DFT results

Crystal & Space group & System & Functional & Remark & Result & measured \\
\hline
Ag$_{5}$Mn$_{2}$Sb & No. 107 & - & r2SCAN & - & density 8.870 g/cm³; mean distance to the nearest neighbour 2.861 Å; lattice constant a 4.142 Å; lattice constant c 16.82 Å; mean distance from the Ag site to its 12 nearest neighbours 2.960 Å & - \\
VBO3 & R-3 & - & r2SCAN & not the ground state & density 4.053 g/cm³; mean distance to the nearest neighbour 1.510 Å; lattice constant a 4.630 Å; lattice constant c 14.53 Å; mean distance from the V site to its 6 nearest neighbours 2.031 Å & - \\
Au$_{2}$ScInS$_{4}$ & No. 17 & - & HSE06 & - & density 5.716 g/cm³; mean distance to the nearest neighbour 2.368 Å; lattice constant a 5.829 Å; lattice constant b 12.00 Å; lattice constant c 5.665 Å; mean distance from the Au site to its 4 nearest neighbours 2.688 Å & - \\
TiCrAs2 & Pmc21 & - & PBEsol & - & density 6.478 g/cm³; mean distance to the nearest neighbour 2.473 Å; lattice constant a 3.531 Å; lattice constant b 6.211 Å; lattice constant c 5.837 Å; mean distance from the Cr site to its 6 nearest neighbours 2.496 Å & - \\
Li$_{2}$MgCoN$_{2}$ & No. 160 & - & PBEsol & not the ground state & density 3.728 g/cm³; mean distance to the nearest neighbour 2.030 Å; lattice constant a 3.380 Å; lattice constant c 16.90 Å; mean distance from the Co site to its 10 nearest neighbours 2.235 Å & - \\
B2 NiTi & No. 221 & - & PBEsol & - & density 6.762 g/cm³; mean distance to the nearest neighbour 2.571 Å; lattice constant a 2.969 Å; mean distance from the Ti site to its 8 nearest neighbours 2.571 Å & density 6.5 g/cm³ (β), a = 3.015 Å (B2, 298 K) \\
CsPbCoH6 & Cm & - & PBEsol & - & density 5.460 g/cm³; mean distance to the nearest neighbour 1.777 Å; lattice constant a 8.462 Å; lattice constant b 4.882 Å; lattice constant c 5.965 Å; β of the conventional cell 90.03 ° & - \\
Ti$_{6}$ZnBi$_{2}$ & No. 189 & - & r2SCAN & - & density 7.538 g/cm³; mean distance to the nearest neighbour 2.683 Å; lattice constant a 7.255 Å; lattice constant c 3.724 Å; mean distance from the Ti site to its first shell of neighbours 2.999 Å & - \\
CdSiN$_{2}$ & No. 187 & - & r2SCAN+D3(BJ) & - & density 4.909 g/cm³; mean distance to the nearest neighbour 1.946 Å; lattice constant a 3.371 Å; lattice constant c 5.793 Å; mean distance from the Cd site to its 3 nearest neighbours 1.946 Å & - \\
VMo$_{3}$B$_{4}$ & No. 2 & - & r2SCAN & - & density 7.910 g/cm³; mean distance to the nearest neighbour 2.046 Å; lattice constant a 5.416 Å; lattice constant b 5.418 Å; lattice constant c 5.867 Å & - \\
Ir2Pb5 & C2/c & - & r2SCAN & - & density 13.69 g/cm³; mean distance to the nearest neighbour 2.780 Å; lattice constant a 15.13 Å; lattice constant b 6.717 Å; lattice constant c 6.953 Å; β of the conventional cell 102.8 ° & - \\
YOs$_{2}$GeP & No. 107 & - & r2SCAN & - & density 11.38 g/cm³; mean distance to the nearest neighbour 2.514 Å; lattice constant a 4.157 Å; lattice constant c 9.683 Å; mean distance from the Os site to its 4 nearest neighbours 2.394 Å & - \\
AcLaTl$_{2}$Te$_{3}$Se & No. 1 & - & HSE06 & - & density 6.718 g/cm³; mean distance to the nearest neighbour 3.221 Å; lattice constant a 9.344 Å; lattice constant b 9.347 Å; lattice constant c 9.716 Å & - \\
InAl$_{2}$C & No. 166 & - & r2SCAN & - & density 4.691 g/cm³; mean distance to the nearest neighbour 2.234 Å; lattice constant a 3.175 Å; lattice constant c 22.00 Å; mean distance from the In site to its 2 nearest neighbours 2.651 Å & - \\
As$_{2}$TeO$_{6}$ & No. 41 & - & r2SCAN & - & density 5.055 g/cm³; mean distance to the nearest neighbour 1.851 Å; lattice constant a 4.839 Å; lattice constant b 19.02 Å; lattice constant c 5.331 Å; mean distance from the As site to its 6 nearest neighbours 2.384 Å & - \\
CdPb3S3Se & R3m & - & r2SCAN & - & density 7.371 g/cm³; mean distance to the nearest neighbour 2.917 Å; lattice constant a 4.165 Å; lattice constant c 40.91 Å; mean distance from the Cd site to its 6 nearest neighbours 2.801 Å & - \\
PbLa3Te4 & Cmmm & - & r2SCAN & - & density 6.809 g/cm³; mean distance to the nearest neighbour 3.245 Å; lattice constant a 9.256 Å; lattice constant b 13.04 Å; lattice constant c 4.585 Å; mean distance from the Pb site to its 6 nearest neighbours 3.236 Å & - \\
In$_{3}$GaTeSe$_{3}$ & No. 6 & Pm chemical order, 33% hetero-pairs & rev-vdW-DF2 & - & density 5.366 g/cm³; mean distance to the nearest neighbour 2.658 Å; lattice constant a 7.026 Å; lattice constant b 4.078 Å; lattice constant c 16.94 Å; β of the conventional cell 96.95 ° & - \\
As$_{2}$S$_{2}$Te & No. 160 & - & rev-vdW-DF2 & - & density 4.990 g/cm³; mean distance to the nearest neighbour 2.665 Å; lattice constant a 3.786 Å; lattice constant c 27.48 Å; mean distance from the As site to its 6 nearest neighbours 2.693 Å & - \\
YAgO3 & R-3c & - & r2SCAN & - & density 6.479 g/cm³; mean distance to the nearest neighbour 2.124 Å; lattice constant a 5.776 Å; lattice constant c 13.03 Å; mean distance from the Ag site to its 6 nearest neighbours 2.102 Å & - \\
InAlS$_{2}$ & No. 166 & - & r2SCAN & - & density 4.191 g/cm³; mean distance to the nearest neighbour 2.619 Å; lattice constant a 3.543 Å; lattice constant c 22.51 Å; mean distance from the S site to its 3 nearest neighbours 2.430 Å & - \\
Ti$_{5}$Cd$_{3}$ & No. 65 & - & PBEsol & - & density 6.825 g/cm³; mean distance to the nearest neighbour 2.870 Å; lattice constant a 8.228 Å; lattice constant b 8.307 Å; lattice constant c 4.105 Å; mean distance from the Cd site to its 12 nearest neighbours 2.924 Å & - \\
Ba2AlO4 & I4/mmm & - & r2SCAN & - & density 5.927 g/cm³; mean distance to the nearest neighbour 2.162 Å; lattice constant a 3.942 Å; lattice constant c 13.18 Å; mean distance from the Al site to its 6 nearest neighbours 1.952 Å & - \\
Pd6NiAu & P4/mmm & spins alternating (110) planes & r2SCAN & - & density 12.51 g/cm³; mean distance to the nearest neighbour 2.707 Å & - \\